transition-state theory on r²SCAN+rVV10 gives (cyclopentadienyl)tris(dimethylamido)hafnium adsorbed on amorphous SiO2 with 4.1 Si-CH3 per nm² (1.45 nm² cell) (remark: not checked against measurements; one patch of a glass that a learned potential made; the slab may have a lower form) an activation energy of non-dissociative desorption at 250 °C (Arrhenius) of 0.65 eV, a log₁₀ of the Arrhenius prefactor for desorption of the intact molecule, in s⁻¹, at 250 °C of 18.7, a log10 of the molecular desorption rate constant in s⁻¹ at 150 °C of 10.9 and a log10 of the molecular desorption rate constant in s⁻¹ at 250 °C of 12.4.
transition-state theory on r²SCAN+rVV10 gives methoxo(methyl)bis(methylcyclopentadienyl)hafnium adsorbed on a full inhibitor layer of butanal (bound by butanal → C4H8O*; 0.9 per nm²) on amorphous Si3N4 with 4.3 NH2 and 4.3 NH per nm² (1.16 nm² cell) (remark: not checked against measurements; one patch of a glass that a learned potential made; the slab has a lower form; with estimated vibrations) an activation energy of non-dissociative desorption at 250 °C (Arrhenius) of 0.96 eV, a log₁₀ of the Arrhenius prefactor for desorption of the intact molecule, in s⁻¹, at 250 °C of 18.8, a log10 of the molecular desorption rate constant in s⁻¹ at 150 °C of 7.3, a log10 of the molecular desorption rate constant in s⁻¹ at 250 °C of 9.5 and a log10 of the molecular desorption rate constant in s⁻¹ at 350 °C of 11.0.
transition-state theory on rev-vdW-DF2//r²SCAN+rVV10 gives WF6 adsorbed on a full inhibitor layer of butanethiol (bound by BuSH → C4H9S* + ½ H2; 5.6 per nm²), less one molecule per cell, on clean TiN(100) (1.78 nm² surface unit cell) (remark: not checked against measurements; it binds more strongly between the inhibitors; the reference layer relaxed to a lower form; with estimated vibrations) an activation energy of non-dissociative desorption at 400 °C (Arrhenius) of 0.33 eV, a log10 of the molecular desorption rate constant in s⁻¹ at 250 °C of 12.3 and a log10 of the molecular desorption rate constant in s⁻¹ at 400 °C of 13.0.
transition-state theory on rev-vdW-DF2//r²SCAN+rVV10 predicts that tetrakis(dimethylamido)hafnium adsorbed on a full inhibitor layer of trichloro(propyl)silane (bound by Si(nPr)Cl3 → SiC3H7* + 3 Cl*; 1.3 per nm²) on bare tungsten(110) (1.48 nm² surface unit cell) (remark: not checked against measurements; the inhibitors move aside, over an unknown barrier; with estimated vibrations) has an activation energy of non-dissociative desorption at 250 °C (Arrhenius) of 1.24 eV, a log10 of the molecular desorption rate constant in s⁻¹ at 150 °C of 8.9 and a log10 of the molecular desorption rate constant in s⁻¹ at 250 °C of 11.7.
transition-state theory on rev-vdW-DF2//r²SCAN+rVV10 gives HfCl4 adsorbed on a full inhibitor layer of butanethiol (bound by BuSH + OH* → C4H9S* + H2O; 3.3 per nm²), less one molecule per cell, on amorphous HfO<sub>2</sub> with 6.7×10¹⁴ OH/cm² (1.19 nm² surface unit cell) (remark: not checked against measurements; one patch of a glass that a learned potential made; with estimated vibrations) an activation energy of non-dissociative desorption at 250 °C (Arrhenius) of 1.50 eV, a log10 of the molecular desorption rate constant in s⁻¹ at 150 °C of -0.8, a log10 of the molecular desorption rate constant in s⁻¹ at 250 °C of 2.7 and a log10 of the molecular desorption rate constant in s⁻¹ at 350 °C of 5.0.
transition-state theory on optB88-vdW//r²SCAN+rVV10 gives tetrakis(tert-butoxo)hafnium adsorbed on bare ruthenium(0001) (1.57 nm² surface unit cell) (remark: not checked against measurements) an activation energy of non-dissociative desorption at 250 °C (Arrhenius) of 2.42 eV, a log10 of the molecular desorption rate constant in s⁻¹ at 150 °C of -6.2, a log10 of the molecular desorption rate constant in s⁻¹ at 250 °C of -0.7, a log10 of the molecular desorption rate constant in s⁻¹ at 350 °C of 3.0 and a log10 of the molecular desorption rate constant in s⁻¹ at 450 °C of 5.7.